binary-encounter-Bethe (BEB) theory on Hartree-Fock orbitals with an ωB97M-V threshold run on gaseous SnCp(OH), name: (cyclopentadienyl)(hydroxo)tin (remark: this method missed its lab check) finished: peak total electron-impact ionisation cross-section = 16.8 Å²
binary-encounter-Bethe (BEB) theory on Hartree-Fock orbitals with an ωB97M-V threshold run on gaseous AlMe3(PH3), name: trimethyl(phosphine)aluminium (remark: this method missed its lab check) finished: peak total electron-impact ionisation cross-section = 17.5 Å²
binary-encounter-Bethe (BEB) theory on G0W0 levels//ωB97X-D3(BJ) run on gaseous InMe(NH2), name: amido(methyl)indium (remark: this method missed its lab check) finished: peak total electron-impact ionisation cross-section = 11.1 Å²
binary-encounter-Bethe (BEB) theory on Hartree-Fock orbitals with an ωB97M-V threshold run on gaseous P(O)H, name: hydridooxophosphorus (remark: this method missed its lab check) finished: peak total electron-impact ionisation cross-section = 4.83 Å²
binary-encounter-Bethe (BEB) theory on Hartree-Fock orbitals with an ωB97M-V threshold run on gaseous AlMe2I, name: iododimethylaluminium (remark: this method missed its lab check) finished: peak total electron-impact ionisation cross-section = 14.2 Å²
binary-encounter-Bethe (BEB) theory on G0W0 levels//ωB97X-D3(BJ) run on gaseous Al2Me6, name: trimethylaluminium dimer (remark: this method missed its lab check) finished: peak total electron-impact ionisation cross-section = 26.0 Å²
binary-encounter-Bethe (BEB) theory on G0W0 levels//ωB97X-D3(BJ) run on gaseous TaO(OH)3, name: trihydroxooxotantalum (remark: not checked against measurements) finished: peak total electron-impact ionisation cross-section = 12.0 Å², peak position of the electron-impact ionization cross section = 91 eV
binary-encounter-Bethe (BEB) theory on G0W0 levels//ωB97X-D3(BJ) run on gaseous SiCl2(NMe2)2, name: dichlorobis(dimethylamino)silane (remark: this method missed its lab check) finished: peak total electron-impact ionisation cross-section = 26.5 Å²
binary-encounter-Bethe (BEB) theory on G0W0 levels//ωB97X-D3(BJ) run on gaseous Fe(allyl)2, name: bis(allyl)iron (remark: not checked against measurements) finished: peak total electron-impact ionisation cross-section = 21.4 Å², peak position of the electron-impact ionization cross section = 75 eV
binary-encounter-Bethe (BEB) theory on G0W0 levels//ωB97X-D3(BJ) run on gaseous Ta(NtBu)(NMe2)3, name: (tert-butylimido)tris(dimethylamido)tantalum (remark: not checked against measurements) finished: peak total electron-impact ionisation cross-section = 46.8 Å², peak position of the electron-impact ionization cross section = 72 eV
binary-encounter-Bethe (BEB) theory on G0W0 levels//ωB97X-D3(BJ) run on gaseous EtNH2, name: ethylamine (remark: this method missed its lab check) finished: peak total electron-impact ionisation cross-section = 8.79 Å²
binary-encounter-Bethe (BEB) theory on G0W0 levels//ωB97X-D3(BJ) run on gaseous SnHEt2, name: diethylhydridotin (remark: this method missed its lab check) finished: peak total electron-impact ionisation cross-section = 17.5 Å²
binary-encounter-Bethe (BEB) theory on G0W0 levels//ωB97X-D3(BJ) run on gaseous IrCp, name: (cyclopentadienyl)iridium (remark: not checked against measurements) finished: peak total electron-impact ionisation cross-section = 21.4 Å², peak position of the electron-impact ionization cross section = 67 eV
binary-encounter-Bethe (BEB) theory on G0W0 levels//ωB97X-D3(BJ) run on gaseous As(SiH3)2, name: bis(silyl)arsenic (remark: this method missed its lab check) finished: peak total electron-impact ionisation cross-section = 14.0 Å²
binary-encounter-Bethe (BEB) theory on G0W0 levels//ωB97X-D3(BJ) run on gaseous AlH(NHtBu), name: (tert-butylamido)hydridoaluminium (remark: this method missed its lab check) finished: peak total electron-impact ionisation cross-section = 18.2 Å²
binary-encounter-Bethe (BEB) theory on Hartree-Fock orbitals with an ωB97M-V threshold run on gaseous AlH2(vinyl), name: dihydrido(vinyl)aluminium (remark: this method missed its lab check) finished: peak total electron-impact ionisation cross-section = 8.70 Å²